[transition-state theory on optB88-vdW//r²SCAN+rVV10] bare W(110), reaction MoOCl4 → MoOCl3* + Cl* at a full inhibitor layer of (dimethylamino)trimethylsilane (bound by SiMe3(NMe2) → SiC5H14N* + ½ H2; 2.0 per nm²), less one molecule per cell,, 1.48 nm² cell, gas at 10 Pa (remark: not checked against measurements; its electronic state is in doubt; with estimated vibrations): log10 of the site-normalised net rate (s⁻¹) at 250 °C, parallel reactions not considered = 4.2, log10 of the site-normalised net rate (s⁻¹) at 400 °C, parallel reactions not considered = 4.1, log10 of the site-normalised net rate (s⁻¹) at 550 °C, parallel reactions not considered = 4.1
[HSE06 on r²SCAN+rVV10 geometries] polar orthorhombic (Pca21) ZrO2 with Sc on 6.25% of the cation sites and F on 3.12% of the anion sites, stress-free, one quasi-random Zr30Sc2O62F2 cell, lowest unconstrained path found for polarization reversal in 32 formula units (remark: not checked against measurements): transition-state energy for polarization switching, relative to the initial polar state = 56.6 meV per formula unit
[RPBE//rev-vdW-DF2] CH₃F(ads) → CH₃(ads) + F(ads) on the Mo(110) surface: activation energy from the adsorbed reactant = 0.80 eV, transition-state energy referenced to the vapor-phase reactant = 0.88 eV
[r²SCAN+rVV10] antiparallel stack of one upper Bi₂Se₃ layer and one lower InSe layer with the AbbA AcBaC stacking pattern, site order bottom to top, uppercase = anion, coherently strained layers (remark: not checked against measurements): energy relative to AbbA BaCbA stacking = 89.42 meV per unit cell, vertical separation between the closest atomic planes of neighboring layers = 3.777 Å, electrostatic potential jump from the vacuum below to the vacuum above = -35.1 mV
[ωB97X-D3(BJ)] gaseous WO2(OEt)2⁻, doublet, anion of: diethoxodioxotungsten: Hirshfeld charge on W = 0.62 e, Hirshfeld net atomic charge of each oxygen atom bonded only to the central tungsten atom = -0.48 e, least positive Hirshfeld charge on one ethoxo ligand = -0.35 e, most positive Hirshfeld charge on one ethoxo ligand = -0.30 e, net Hirshfeld spin population at the W site = 0.81, Hirshfeld spin density on each terminal O of the central W atom = 0.01
[PBEsol] La-substituted wurtzite Al₀.₆₇Sc₀.₃₃N (16.7% cation-site substitution), (0001) film, biaxial strain ε = -3%, one quasi-random cation arrangement in an Al₂₄Sc₁₆La₈N₄₈ cell (remark: not checked against measurements): unit-cell edge length a = 3.317 Å, c-axis lattice constant = 5.327 Å
[HSE06] C-type Sc₂O₃, W replacing Sc (WSc), lattice site of multiplicity 8 and Wyckoff letter a, bonded to 6 O, bond lengths averaging 2.12 Å: highest stable charge state = 3 e, lower end of the stable charge-state range = -1 e
[rev-vdW-DF2] Mo((CH3)3CN)2(HN(CH3)2)(N(CH3)2)(NH) adsorbed on Mo/N-terminated β-Mo2N(001): shortest Mo(adsorbate)–Mo(surface) bond length = 2.77 Å, d(H_ads–Mo_surf), shortest = 2.15 Å, d(N_ads–Mo_surf), shortest = 1.97 Å, maximum C–C bond distance in the adsorbate = 1.56 Å, length of the longest Mo-N bond within the adsorbed species = 2.49 Å, length of the longest C-N bond within the adsorbed species = 1.49 Å
[HSE06] Mg-substituted wurtzite BeO (25% cation-site substitution), zero stress, single Be₃₆Mg₁₂O₄₈ SQS, monodomain state (remark: not checked against measurements): elastic stiffness C11 = 333 GPa, elastic stiffness C12 = 127 GPa, elastic stiffness C13 = 118 GPa, elastic stiffness C33 = 315 GPa, elastic stiffness C44 = 107 GPa
[ωB97M-V//r²SCAN+rVV10] α-cristobalite SiO₂(101) at a surface fluorine density of 4.9 nm⁻², ligand transfer F* + BCl3 → Cl* + BFCl2, which hands Cl to a top Si atom (originally bonded to 3 O and 1 F), 1.63 nm² surface cell (remark: r2SCAN+rVV10 missed its lab check on barriers): intrinsic activation energy (relative to the adsorbed reactant) = 1.43 eV, TS energy relative to separated reactants = 1.08 eV, backward barrier from the adsorbed product state = 1.52 eV, max_(i<j) (Ej − Ei) along the reaction path, including desorption = 1.43 eV
[PBEsol ΔSCF on r²SCAN+rVV10 geometries] amorphous HfO2 with 6.7 OH per nm², Cl atom (bonded to Ta, and to Hf of the surface) of intact adsorbed TaCl5, coverage 0.84 per nm² (remark: its lab check passed, but had no case like this; one small patch, and a learned potential made the glass; a bond of the surface opens): Cl 2p3/2 XPS peak position on a binding-energy scale zeroed at the adsorbate-free surface's vacuum level and calibrated with one measured line = 203.31 eV
[r2SCAN] CuAl2 in I4/mcm, Hf on Al's site, rich limits set by the pure elements or spontaneous vacancies, ignoring other compounds (remark: not checked against measurements): solution energy of Hf under Cu-rich conditions, relative to bulk Hf = -0.67 eV, solution energy of Hf under Al-rich conditions, relative to bulk Hf = -0.42 eV
[transition-state theory on optB88-vdW//r²SCAN+rVV10] amorphous Al₂O₃ with 7.2 OH/nm², isopropanol adsorbed, 1.11 nm² supercell (remark: not checked against measurements; one patch of a glass that a learned potential made; the slab has a lower form): Arrhenius activation energy for molecular desorption (250 °C) = 1.13 eV, base-10 logarithm of the rate constant for desorption of the intact molecule in s⁻¹ at 150 °C = 3.7, base-10 logarithm of the rate constant for desorption of the intact molecule in s⁻¹ at 250 °C = 6.3, base-10 logarithm of the rate constant for desorption of the intact molecule in s⁻¹ at 350 °C = 8.0, base-10 logarithm of the rate constant for desorption of the intact molecule in s⁻¹ at 450 °C = 9.3
[HSE06 on r²SCAN geometries] amorphous oxide with a metal composition of In:Ga:Zn = 10:1:1, In atom (neighbours O at 2.12, 2.12, 2.14, 2.18 and 2.53 Å; H at 2.23 Å; nearest metal In at 3.37 Å; 2.23 Å from the defect) at interstitial H (charge 0; as H on metal; nearest metals Zn at 1.7 Å, In at 2.2 Å, In at 2.8 Å, In at 3.0 Å and Ga at 3.2 Å) (remark: a learned potential made the glass; the structure isn't a minimum in HSE06; this form is never the stable one in HSE06): Ns↑ − Ns↓ in the atom's PAW sphere = -0.006 electrons, p-orbital spin population in the atom's PAW sphere = -0.001 electrons, d-orbital spin population in the atom's PAW sphere = 0.006 electrons
[r²SCAN with spin–orbit coupling] LaRhAs in I4₁md, tetragonal, relaxed using the r2SCAN functional: G/A (ballistic) across (001) = 0.254 ×10¹⁵ S/m², G/A (ballistic) across (100) = 0.334 ×10¹⁵ S/m², G/A (ballistic) across (110) = 0.390 ×10¹⁵ S/m², G/A (ballistic) across (101) = 0.340 ×10¹⁵ S/m², G/A (ballistic) across (111) = 0.389 ×10¹⁵ S/m²
[PBEsol on r²SCAN+rVV10 geometries] T-phase (P42/nmc) Hf₀.₅Zr₀.₅O₂ (100) film with 8 layers of metal ions and vacuum on both sides, indexing cell: 3.6 × 3.6 × 5.2 Å, cation order: alternating Hf/Zr planes, adsorbates: none (remark: not checked against measurements; the film left that phase as it relaxed, and what it became depends on the search): slab energy in excess of the bulk crystal divided by the total area of both surfaces = 1.208 J/m2, relative energy with the bulk monoclinic (P21/c) phase set to zero = 456.4 meV per cation, magnitude of the vacuum-level offset between the two faces = 0.00 eV